Q: What does r2SCAN+rVV10 give for interstitial Cu in Cd14SnTe16 in P-42m?
A: The volume that one added Cu atom takes up is 13.5 Å³ and the change of the cell's net moment with one Cu atom added is 0.00 μB.

Task: estimate the r2SCAN result for Cs4NaSnWO3F9 in R3m, #160.
Answer: volume 19.3 Å³/atom